Crystal & Symmetry & Theory & Result \\
\hline
BiAgSeF₂ & No. 63 & hybrid DFT (HSE06) & computed band gap 2.6 eV \\
CsTlVS3 & P-1 & r²SCAN+rVV10 shifted to the HSE06 gap & computed onset above band gap 0.19 eV; onset of direct absorption at 10 per μm 2.72 eV; direct absorption at 589 nm 1.5 per μm; efficiency of an ideal solar cell 0.5 μm thick by direct absorption 14.8 % \\
Pt₄PdLa₂As₃ & No. 115 & DFT (r2SCAN) & formation energy -0.9 eV/atom \\
CsI₂Br & No. 62 & r²SCAN+rVV10 & electron effective mass 2.30 m_e \\
Y6PdS4 & Cmcm & DFT (r2SCAN) & shear modulus 45.7 GPa; Young's modulus 116 GPa; Poisson ratio 0.27; density 5.07 g/cm³; hydrostatic bulk modulus 85.4 GPa; universal anisotropy index 0.29 \\
Pt₂MoGe₃ & No. 26 & DFT (r2SCAN) & permittivity at 633 nm (ε1) 12; permittivity at 633 nm (ε2) 21 \\
Al₄Pt₂La & No. 62 & DFT (r2SCAN) & electrons per atom (filled shells, La 5d) 2.2; band centre from the Fermi level (filled shells, La 5d) -2.25 eV; electrons per atom (filled shells, La 4f) 0.2; band centre from the Fermi level (filled shells, La 4f) -1.69 eV; electrons per atom (filled shells, Pt 5d) 9.0; band centre from the Fermi level (filled shells, Pt 5d) -4.16 eV \\
Al₃Au₂Y & No. 191 & DFT (r2SCAN) & interband ε2 (3 eV) 15; interband ε2 (5 eV) 7.0 \\
Y₄Si₇ & No. 12 & DFT (r2SCAN) & volume 20 Å³/atom \\
Cs₂H₂Cl₃F & No. 42 & r²SCAN+rVV10 & electron effective mass 0.49 m_e \\
TaTiGe & No. 189 & DFT (r2SCAN) & nearest neighbours (Ti–Ge) 2.50 Å; nearest neighbours (Ta–Ge) 2.74 Å \\
AuIr₄Ta₅ & No. 123 & DFT (r2SCAN) & volume 16 Å³/atom \\